compound  system  functional  remark  result
bare Ru(0001) surface  reaction [C4H10O3P]H* + HfCl4 → [C4H10O3P]HfCl3* + HCl at a full inhibitor layer of butylphosphonic acid (bound by BuPO3H2 → PC4H10O3* + ½ H2; 5.7 per nm²), less one molecule per cell,, simulation cell cross-section 1.57 nm²  optB88-vdW//r2SCAN+rVV10  not checked against measurements; a higher saddle may lie on the way; the reference layer relaxed to a lower form; the top may be a constrained point on the way into the layer  energy of the transition state with respect to the separated reactants 0.91 eV
amorphous HfO2 film surface with an areal OH density of 6.7/nm²  reaction [C4H10O3Si]H* + HfCl4 → [C4H10O3Si]HfCl3* + HCl at a full inhibitor layer of butyltrihydroxysilane (bound by Si(nBu)(OH)3 + OH* → SiC4H11O3* + H2O; 4.2 per nm²), less one molecule per cell,, in-plane cell area 1.19 nm², pressure of the gas 10 Pa  transition-state theory on r2SCAN+rVV10  not checked against measurements; an unconfirmed saddle; one patch of a glass that a learned potential made; the reference layer relaxed to a lower form; with estimated vibrations  log10 of the attempt frequency for reaction from the adsorbed state in s⁻¹ at 250 °C 13.1; log10(k/s⁻¹) from the adsorbed state at 250 °C 0.6
amorphous SiO2 film surface with an areal OH density of 4.1/nm²  reaction O-H* + Mo(MeCp)(CO)2(NO) → O-Mo(CO)2(NO)* + MeCpH (Mo(MeCp)(CO)2(NO) = dicarbonyl(methylcyclopentadienyl)(nitrosyl)molybdenum) at a full inhibitor layer of acetic acid (bound by AcOH + OH* → C2H3O2* + H2O; 3.4 per nm²), simulation cell cross-section 1.45 nm²  HSE06-D3(BJ)//r2SCAN+rVV10  not checked against measurements; one patch of a glass that a learned potential made; the slab has a lower form  energy of the transition state with respect to the separated reactants 1.96 eV; transition-state energy relative to the adsorbed state 2.72 eV; ΔETS = ETS(with inhibitor) − ETS(without inhibitor), best site on each surface 1.42 eV; adsorbed-product state energy with respect to the isolated reactants 0.39 eV; ΔE, separated reactants → separated products 1.00 eV
bare TiN(100)  reaction MoCl5 → MoCl4* + Cl* at a full inhibitor layer of phenol (bound by phenol → C6H5O* + ½ H2; 5.6 per nm²), less one molecule per cell,, 1.78 nm² cell, gas at 10 Pa  transition-state theory on r2SCAN+rVV10  not checked against measurements; each molecule is taken to wait as the bound ion; from a constrained structure, not a true saddle; its electronic state is in doubt; the adsorbed precursor is ionized, so this holds only at about one per cell; the top may be a constrained point on the way into the layer; with estimated vibrations  log10 of the net rate per site in s⁻¹ at 250 °C, ignoring competing reactions -3.5; log10 of the net rate per site in s⁻¹ at 400 °C, ignoring competing reactions -0.7; log10 of the net rate per site in s⁻¹ at 550 °C, ignoring competing reactions -0.8
bare cubic TaN(100), distorted  pentakis(dimethylamido)tantalum adsorbed on a full inhibitor layer of acetic acid (bound by AcOH → C2H3O2* + ½ H2; 5.2 per nm²), less one molecule per cell,, 1.54 nm² cell  r2SCAN+rVV10  not checked against measurements; the ideal slab's distortion is peculiar to this cell  molecular adsorption energy, E(surface + molecule) − E(surface) − E(molecule) -1.21 eV
Si(100)-(2×1) with two Cl per dimer, one on each dimer atom  reaction Mo(PhEt)2 → Mo(PhEt)* + PhEt (Mo(PhEt)2 = bis(ethylbenzene)molybdenum), in-plane cell area 1.18 nm², pressure of the gas 10 Pa  transition-state theory on optB88-vdW//r2SCAN+rVV10  r2SCAN+rVV10 missed its lab check on sticking probabilities; a lower path may exist; a structure isn't fully relaxed; an electron probably moves on adsorption; from a constrained structure, not a true saddle; its electronic state is in doubt; with estimated vibrations  log10 of the net rate per site in s⁻¹ at 150 °C, ignoring competing reactions -14.2; log10 of the net rate per site in s⁻¹ at 250 °C, ignoring competing reactions -11.6; log10 of the net rate per site in s⁻¹ at 350 °C, ignoring competing reactions -10.2; log10 of the net rate per site in s⁻¹ at 450 °C, ignoring competing reactions -9.2
amorphous Al2O3 film surface with an areal OH density of 7.2/nm²  reaction [C6H6N]* + ZnEt2 → Et* + [C6H6N]ZnEt (ZnEt2 = diethylzinc) at a full inhibitor layer of aniline (bound by aniline + OH* → C6H6N* + H2O; 4.5 per nm²), in-plane cell area 1.11 nm², pressure of the gas 10 Pa  transition-state theory on optB88-vdW//r2SCAN+rVV10  not checked against measurements; a higher saddle may lie on the way; one patch of a glass that a learned potential made; the slab has a lower form; with estimated vibrations  log10 of the net rate per site in s⁻¹ at 150 °C, ignoring competing reactions -27.2; log10 of the net rate per site in s⁻¹ at 250 °C, ignoring competing reactions -22.2; log10 of the net rate per site in s⁻¹ at 350 °C, ignoring competing reactions -18.9
bare Mo(110) surface  reaction MoO2Cl2 → MoO2Cl* + Cl* at a full inhibitor layer of (dimethylamino)dimethyl(3,3,3-trifluoropropyl)silane (bound by SiMe2(C2H4CF3)(NMe2) → SiC7H15NF3* + ½ H2; 2.0 per nm²), less one molecule per cell,, simulation cell cross-section 1.54 nm²  optB88-vdW//r2SCAN+rVV10  not checked against measurements  adsorbed-product state energy with respect to the isolated reactants -4.87 eV
4H-SiC(0001) with 1 ML of H (one atop each surface Si)  tetrakis(ethylmethylamido)hafnium adsorbed, in-plane cell area 1.56 nm², pressure of the gas 10 Pa  transition-state theory on HSE06-D3(BJ)//r2SCAN+rVV10  not checked against measurements; on the hexagonally stacked one of this polytype's two terraces  log10 of the fractional coverage of physisorbed or chemisorbed intact molecules in equilibrium with the gas at 250 °C, not counting reactions -7.6
bare W(110) surface  reaction Al(iBu)3 → Al(iBu)2* + iBu* (Al(iBu)3 = triisobutylaluminium) at a full inhibitor layer of aniline (bound by aniline → C6H6N* + ½ H2; 2.7 per nm²), simulation cell cross-section 1.48 nm²  rev-vdW-DF2//r2SCAN+rVV10  not checked against measurements  adsorbed-product state energy with respect to the isolated reactants 1.40 eV
clean (110) surface of NiAl  tricarbonyl(2,3-dimethylbutadiene)ruthenium adsorbed, simulation cell cross-section 0.92 nm²  rev-vdW-DF2//r2SCAN+rVV10  not checked against measurements; the adsorbed molecule has a nearly broken bond  molecular adsorption energy, E(surface + molecule) − E(surface) − E(molecule) -1.22 eV
bare Cu(111)  tetrakis(dimethylamido)hafnium adsorbed on a full inhibitor layer of isopropanol (bound by iPrOH → C3H7O* + ½ H2; 3.4 per nm²), less one molecule per cell,, 1.48 nm² cell  transition-state theory on rev-vdW-DF2//r2SCAN+rVV10  not checked against measurements; with estimated vibrations  Arrhenius parameter Ea of molecular desorption at 250 °C 0.66 eV; base-10 logarithm of the rate constant for desorption of the intact molecule in s⁻¹ at 150 °C 11.2; base-10 logarithm of the rate constant for desorption of the intact molecule in s⁻¹ at 250 °C 12.8
native oxide of Co metal (wurtzite CoO(0001) model, 5.7 bridging OH groups per nm²)  HfCl4 adsorbed on a full inhibitor layer of (dimethylamino)trimethylsilane (bound by SiMe3(NMe2) + H* → SiC3H9* + C2H7N; 2.8 per nm²), less one molecule per cell,, simulation cell cross-section 1.40 nm²  rev-vdW-DF2//r2SCAN+rVV10  not checked against measurements; this method nearly closes the oxide's gap  molecular adsorption energy, E(surface + molecule) − E(surface) − E(molecule) -2.97 eV
amorphous Si3N4 with 4.3 NH2 and 4.3 NH per nm², carrying the product of CoCp(CO)2 → Co(C5H5)(CO)* + CO  reaction Co(C5H5)(CO)* + H2 → Co(C5H5)(CO)(H2) (which leaves the surface, with the co-reactant's H-H bond parted), 1.16 nm² cell, gas at 10 Pa  transition-state theory on HSE06-D3(BJ)//r2SCAN+rVV10  not checked against measurements; a lower path may exist; a spin crossing wasn't calculated; a structure isn't fully relaxed; its edge-sharing tetrahedra may be unusually reactive; its electronic state is in doubt; one patch of a glass that a learned potential made; the precursor's own reaction is doubtful; the slab has a lower form  Arrhenius activation energy Ea with the adsorbed state as initial state, T = 250 °C 0.76 eV; log10(k/s⁻¹) from the adsorbed state at 250 °C 5.5; log10 kr (reverse reaction, kr in s⁻¹) at 250 °C 7.0; lg of the reactive collision probability at the surface at 250 °C -7.7
amorphous Ta2O5 with 4.7 OH per nm², carrying the product of O-H* + MoCp2H2 → O-MoH(C5H5)2* + H2  reaction MoH(C5H5)2* + H2 → MoH2(C5H5)2* + H* (with that H on an atom that held the fragment, and then MoC10H12 leaves to the gas), 1.27 nm² cell, gas at 10 Pa  transition-state theory on ωB97M-V//r2SCAN+rVV10  not checked against measurements; one patch of a glass that a learned potential made; the precursor's own reaction is doubtful; the slab has a lower form  Ea,des of the gaseous product at 250 °C (Arrhenius) 1.31 eV; log10 k in s⁻¹ for the product desorption step at 250 °C 5.9
unpassivated (010)-oriented NiSi (Pnma axes, with b the smallest lattice constant)  reaction HfCp(NMe2)3 → Hf(C5H5)(NMe2)2* + NMe2* (with further changes of bonds; HfCp(NMe2)3 = (cyclopentadienyl)tris(dimethylamido)hafnium), simulation cell cross-section 1.13 nm²  r2SCAN+rVV10  this method missed its lab check on barriers; crowded by its periodic images; the slab has a lower form  transition-state energy relative to the adsorbed state 0.14 eV; energy of the transition state with respect to the separated reactants -2.18 eV